Computed values

Formula, Symmetry, System, Theory, Remark, Overall reaction energy per removed atom [eV]
"MgO (100) surface, no adsorbates", -, "reaction Mg* + 2 HCl(g) + PMe3(g) → Mg vacancy holding 2 H + MgCl2(PMe3)(g) at a top Mg atom (originally bonded to 5 O), simulation cell with a 1.41 nm² cross-section parallel to the surface", r2SCAN+rVV10, not checked against measurements, -0.13
fluorine-terminated bixbyite-type In2O3(111) with a F surface density of 3.4 nm⁻², -, "reaction In* + 3 F* + 3 Hhfac(g) → In vacancy + In(hfac)3(g) + 3 HF(g) at a top In atom (originally bonded to 3 O and 3 F), simulation cell with a 1.78 nm² cross-section parallel to the surface", r2SCAN+rVV10, this method missed its lab check on which materials etch, 4.60
F-terminated α-Al2O3(0001) (10.2 F/nm²), -, "reaction Al* + 3 F* + 2 HNMe2(g) → Al vacancy + AlF(NMe2)2(g) + 2 HF(g) at a top Al atom (originally bonded to 3 F and 3 O), 1.37 nm² cell of a rebuilt version of the surface", RPBE//r2SCAN+rVV10, "r2SCAN+rVV10 missed its lab check on which materials etch; the starting site has a lower form; the surface has many rebuilt forms, and lower ones may exist", 4.95
bare β-Ga2O3(010), -, "reaction Ga* + 3 HCl(g) + NH3(g) → Ga vacancy holding 3 H + GaCl3(NH3)(g) at a top Ga atom (originally bonded to 3 O), 1.37 nm² cell", HSE06-D3(BJ)//r2SCAN+rVV10, "not checked against measurements; the surface is metastable, as it has a lower form", -5.39
ZnF2(110) facet, -, "reaction Zn* + 2 F* + SiBr4(g) → Zn vacancy + ZnFBr(g) + SiFBr3(g) at a top Zn atom (originally bonded to 5 F), simulation cell with a 1.65 nm² cross-section parallel to the surface", r2SCAN+rVV10, this method missed its lab check on which materials etch, 2.64
"CuO (111) surface, no adsorbates", -, "reaction Cu* + 2 Hacac(g) → Cu vacancy holding 2 H + Cu(acac)2(g) at a top Cu atom (originally bonded to 3 O), simulation cell with a 1.39 nm² cross-section parallel to the surface", HSE06-D3(BJ)//r2SCAN+rVV10, r2SCAN+rVV10 missed its lab check on which materials etch; another spin state is close in energy; r2SCAN+rVV10 distorts this crystal's cell, -0.65
HfF4 bulk, C2/c, etch reaction HfF4(s) + PEt3(g) → HfF4(PEt3)(g), HSE06-D3(BJ)//r2SCAN+rVV10, only r2SCAN+rVV10 has a lab check's verdict, 1.34
SnF4 bulk, I4/mmm, etch reaction SnF4(s) + 3 Hhfac(g) → SnF(hfac)3(g) + 3 HF(g), ωB97M-V//r2SCAN+rVV10, only r2SCAN+rVV10 has a lab check's verdict, 1.42
"(10-10) surface of fluorinated wurtzite-type ZnO, 11.9 F atoms/nm²", -, "reaction Zn* + 2 F* + PMe3(g) → Zn vacancy + ZnF2(PMe3)(g) at a top Zn atom (originally bonded to 4 F and 1 O), simulation cell with a 1.34 nm² cross-section parallel to the surface", ωB97M-V//r2SCAN+rVV10, "not checked against measurements; the surface is metastable, as it has a lower form", 1.69
InF3(01-12) facet, -, "reaction In* + 3 F* + 3 HCl(g) → In vacancy + InCl3(g) + 3 HF(g) at a top In atom (originally bonded to 6 F), simulation cell with a 1.17 nm² cross-section parallel to the surface", rev-vdW-DF2//r2SCAN+rVV10, r2SCAN+rVV10 missed its lab check on which materials etch, 2.53
β-ZrF4(100) with one added ZrF4 unit, -, "reaction Zr* + 4 F* + 2 H(Me2amd)(g) → ZrF2(Me2amd)2(g) + 2 HF(g) (Me2amd = N,N'-dimethylacetamidinate) at the added Zr atom (originally bonded to 6 F), 1.54 nm² cell", RPBE//r2SCAN+rVV10, r2SCAN+rVV10 missed its lab check on which materials etch, 1.21
a-AlF3, -, "reaction Al* + 3 F* + 2 C2H6(g) → Al vacancy + AlF(C2H5)2(g) + 2 HF(g) at a top Al atom (originally bonded to 5 F), simulation cell with a 1.39 nm² cross-section parallel to the surface", ωB97M-V//r2SCAN+rVV10, r2SCAN+rVV10 missed its lab check on which materials etch; one site of one small amorphous model, 8.08
bare bixbyite Sc2O3(111), -, "reaction Sc* + 3 Hacac(g) → Sc vacancy holding 3 H + Sc(acac)3(g) at a top Sc atom (originally bonded to 5 O), 1.67 nm² cell", RPBE//r2SCAN+rVV10, r2SCAN+rVV10 missed its lab check on which materials etch; the last uptake includes an O atom's return to its site, -1.13
HfF4(100) facet, -, "reaction Hf* + 4 F* + 2 SiH4(g) → Hf vacancy + HfH2F2(g) + 2 SiH3F(g) at a top Hf atom (originally bonded to 6 F), simulation cell with a 1.52 nm² cross-section parallel to the surface", r2SCAN+rVV10, this method missed its lab check on which materials etch, 5.84
NiCl2 bulk, R-3m, etch reaction NiCl2(s) + 2 THF(g) → NiCl2(THF)2(g), rev-vdW-DF2//r2SCAN+rVV10, only r2SCAN+rVV10 has a lab check's verdict, 0.66
MgF2(110), -, "reaction Mg* + 2 F* + 2 HCl(g) → Mg vacancy + MgCl2(g) + 2 HF(g) at a top Mg atom (originally bonded to 5 F), 1.58 nm² cell", r2SCAN+rVV10, this method missed its lab check on which materials etch, 5.79
(100) crystal face of the δ form of ZnCl2, -, "reaction Zn* + 2 Cl* + NMe3(g) → Zn vacancy + ZnCl2(NMe3)(g) at a top Zn atom (originally bonded to 4 Cl), simulation cell with a 1.82 nm² cross-section parallel to the surface", r2SCAN+rVV10, not checked against measurements, 1.42
fivefold site on the (100) surface of ScF3, -, "reaction Sc* + 3 F* + 2 HNMe2(g) → Sc vacancy + ScF(NMe2)2(g) + 2 HF(g) at a top Sc atom (originally bonded to 5 F), simulation cell with a 1.62 nm² cross-section parallel to the surface", ωB97M-V//r2SCAN+rVV10, r2SCAN+rVV10 missed its lab check on which materials etch; the vacancy's form may be peculiar to r2SCAN+rVV10, 8.10
Cu(111) with an adatom, -, "reaction Cu* + 2 Hacac(g) → Cu(acac)2(g) + H2(g) at the added Cu atom (originally bonded to 3 Cu), simulation cell with a 1.37 nm² cross-section parallel to the surface", r2SCAN+rVV10, not checked against measurements, 0.07
amorphous HfO2 with 6.7 F per nm², -, "reaction Hf* + 4 F* + 2 SiBr4(g) → Hf vacancy + HfF2Br2(g) + 2 SiFBr3(g) at a top Hf atom (originally bonded to 5 F and 1 O), 1.19 nm² cell", r2SCAN+rVV10, "this method missed its lab check on which materials etch; one patch of a glass that a learned potential made; the surface is metastable, as it has a lower form", 3.58
YF3(010) facet, -, "reaction Y* + 3 F* + 3 HNMe2(g) → Y vacancy + Y(NMe2)3(g) + 3 HF(g) at a top Y atom (originally bonded to 8 F), simulation cell with a 1.66 nm² cross-section parallel to the surface", ωB97M-V//r2SCAN+rVV10, r2SCAN+rVV10 missed its lab check on which materials etch, 11.08
"fluorinated anatase TiO2(101), with 10.3 F per nm²", -, "reaction Ti* + 4 F* + 4 CH4(g) → Ti vacancy + Ti(CH3)4(g) + 4 HF(g) at a top Ti atom (originally bonded to 4 O and 2 F), 1.16 nm² cell", ωB97M-V//r2SCAN+rVV10, r2SCAN+rVV10 missed its lab check on which materials etch, 12.55
"F-covered monoclinic HfO2(-111), 18.3 F atoms/nm²", -, "reaction Hf* + 4 F* + 3 Zn(C2H5)2(g) → Hf vacancy + HfF(C2H5)3(g) + 3 ZnF(C2H5)(g) at a top Hf atom (originally bonded to already come out onto the surface, 6.3 Å from its site, and has 6 F), 1.31 nm² cell of a rebuilt version of the surface", ωB97M-V//r2SCAN+rVV10, "r2SCAN+rVV10 missed its lab check on which materials etch; the surface has many rebuilt forms, and lower ones may exist; the surface is metastable, as it has a lower form", 6.48
Co(0001) with an adatom, -, "reaction Co* + 2 HCl(g) + 2 NH3(g) → CoCl2(NH3)2(g) + H2(g) at the added Co atom (originally bonded to 3 Co), simulation cell with a 1.31 nm² cross-section parallel to the surface", r2SCAN+rVV10, not checked against measurements; another spin state is close in energy, -2.29